Calculated properties

1. gallium nitride, Ca on the Ga site neighboring the H interstitial, charge +1, spin 1/2, about C1 symmetry, nucleus: Ca with 4 N at 2.20 to 2.28 Å, part of the defect, 2.28 Å from the atom with the most spin: PBEsol on HSE06 geometries ⁴³Ca quadrupolar coupling constant CQ -1.26 MHz, net spin within the atom's Voronoi cell 0.026 electrons
2. corundum (alumina), Ca on the Al site neighboring Ga on the Al site, charge 0, spin 1/2, about C1 symmetry, nucleus: Ca with 6 O at 2.08 to 2.32 Å, part of the defect, 4.13 Å from the atom with the most spin: DD-PBE0 on HSE06 geometries ⁴³Ca quadrupolar coupling constant CQ -4.78 MHz, net spin within the atom's Voronoi cell 0.011 electrons